At the RPBE on rescaled r²SCAN geometries level, a pair of Al atoms, each substituting for Si, in NiSi (space group Pnma, orthorhombic) (MnP-type structure, 96-site supercell) (remark: not checked against measurements) shows a binding energy (of the most stable configuration found, positive if they attract) of 0.014 eV. At the PBEsol on rescaled r²SCAN geometries level, the Mn-O pair (Mn on Al's site and interstitial O) in Al (space group Fm-3m) (108-site supercell) (remark: not checked against measurements; may not be converged with the k-mesh) shows a binding energy (of the most stable configuration found, positive if they attract) of 0.037 eV. At the PBEsol on rescaled r²SCAN geometries level, a pair of hydrogen and oxygen interstitials in Ru (space group P63/mmc, hexagonal) (96-site cell, d(H–O) = 3.21 Å, 1 host neighbor in common, CN(H–Ru) = 6, CN(O–Ru) = 4) (remark: not checked against measurements) shows a binding energy (positive if they attract) of -0.063 eV. At the RPBE on r²SCAN+rVV10 geometries level, free-standing monolayer 1H-MoS2 with one Re_Mo substitutional defect and one adsorbed Y atom (remark: the same calculation in r2SCAN+rVV10 missed its lab check; a lower state that displaces an atom of the sheet isn't counted) shows a binding energy (at its deepest site, against the free atom, positive if bound) of 2.41 eV and an energy relative to an adatom on the pristine sheet (at its deepest site) of -0.61 eV. According to rev-vdW-DF2 on r²SCAN+rVV10 geometries, a single Li adatom on free-standing pristine monolayer 1H-MoS2 under 6% biaxial tensile strain (remark: the same calculation in r2SCAN+rVV10 missed its lab check) has a binding energy (at its deepest site, against the free atom, positive if bound) of 2.55 eV and an energy relative to the free atom (at the transition state for passing through) of 0.65 eV. At the rev-vdW-DF2 on r²SCAN+rVV10 geometries level, one calcium atom on an unsupported 1H-WSe2 monolayer with two neighbouring selenium vacancies on the upper side (remark: the same calculation in r2SCAN+rVV10 missed its lab check) shows a binding energy (at its deepest site, against the free atom, positive if bound) of 2.94 eV, an energy relative to the free atom (at the transition state for passing through) of 2.05 eV, an energy relative to an adatom on the pristine sheet (at its deepest site) of -2.29 eV and an energy relative to an adatom on the pristine sheet (at the transition state for passing through) of 2.69 eV. At the DFT-r2SCAN level, interstitial H paired with Cl substituting for Mo in Mo (space group Im-3m, cubic) (cell with 108 lattice sites, defect–defect distance 3.29 Å, 1 bridging host atom, H 4-fold coordinated to Mo) (remark: not checked against measurements) shows a binding energy (positive if they attract) of 0.026 eV. At the rev-vdW-DF2 on r²SCAN+rVV10 geometries level, one Sr atom on free-standing pristine monolayer 1T-HfS2 (remark: the same calculation in r2SCAN+rVV10 missed its lab check) shows a binding energy (at its deepest site, against the free atom, positive if bound) of 3.39 eV. At the RPBE on r²SCAN+rVV10 geometries level, one Sc atom on a free-standing octahedral (1T) HfSe2 monolayer missing one Se atom from its upper face (remark: the same calculation in r2SCAN+rVV10 missed its lab check; a site away from the opening is lower) shows a binding energy (at its deepest site, against the free atom, positive if bound) of 3.37 eV and an energy relative to an adatom on the pristine sheet (at its deepest site) of 0.22 eV. According to RPBE on r²SCAN+rVV10 geometries, one Cd atom on a free-standing octahedral (1T) ZrS2 monolayer missing one S atom from the upper face and a nearest S atom from the lower face (remark: the same calculation in r2SCAN+rVV10 missed its lab check; the empty opening is metastable) has a binding energy (at its deepest site, against the free atom, positive if bound) of 0.37 eV, an energy relative to the free atom (at the transition state for passing through) of 1.49 eV, an energy relative to an adatom on the pristine sheet (at its deepest site) of -0.59 eV and an energy relative to an adatom on the pristine sheet (at the transition state for passing through) of 1.27 eV. At the RPBE on r²SCAN+rVV10 geometries level, one Pd atom on free-standing monolayer 1H-MoS2 with one S vacancy in the top face, under 6% biaxial tensile strain (remark: the same calculation in r2SCAN+rVV10 missed its lab check) shows a binding energy (at its deepest site, against the free atom, positive if bound) of 3.89 eV, an energy relative to the free atom (at the transition state for passing through) of -1.25 eV, an energy relative to an adatom on the pristine sheet (at its deepest site) of -2.02 eV and an energy relative to an adatom on the pristine sheet (at the transition state for passing through) of 0.62 eV. According to PBEsol on rescaled r²SCAN geometries, interstitial C paired with Co substituting for Cu in Cu (space group Fm-3m, cubic) (cell with 108 lattice sites, defect–defect distance 4.03 Å, 1 bridging host atom, C 6-fold coordinated to Cu) (remark: not checked against measurements) has a binding energy (positive if they attract) of 0.027 eV. At the rev-vdW-DF2 on r²SCAN+rVV10 geometries level, an individual P atom on a defect-free, free-standing trigonal prismatic (1H) WS2 monolayer (remark: barely checked against measurements; a lower state that displaces an atom of the sheet isn't counted) shows a binding energy (at its deepest site, against the free atom, positive if bound) of 0.75 eV. At the PBEsol on rescaled r²SCAN geometries level, the C-N pair (interstitial C and interstitial N) in Rh (space group Fm-3m) (108-site supercell) (remark: not checked against measurements) shows a binding energy (of the most stable configuration found, positive if they attract) of -0.027 eV. According to RPBE on r²SCAN+rVV10 geometries, one In atom on free-standing monolayer 1H-MoS2 with two S vacancies, one in each face and as close as they can be, at 6% biaxial tension (remark: the same calculation in r2SCAN+rVV10 missed its lab check) has a binding energy (at its deepest site, against the free atom, positive if bound) of 1.69 eV and an energy relative to an adatom on the pristine sheet (at its deepest site) of -0.18 eV. At the RPBE on r²SCAN+rVV10 geometries level, isolated Sc atom on substrate-free 1H-MoSe2 single layer with a through-thickness Se divacancy, one Se atom missing from each face at the same lateral site (remark: the same calculation in r2SCAN+rVV10 missed its lab check) shows a binding energy (at its deepest site, against the free atom, positive if bound) of 3.78 eV, an energy relative to the free atom (at the transition state for passing through) of -1.35 eV, an energy relative to an adatom on the pristine sheet (at its deepest site) of -2.49 eV and an energy relative to an adatom on the pristine sheet (at the transition state for passing through) of -0.05 eV.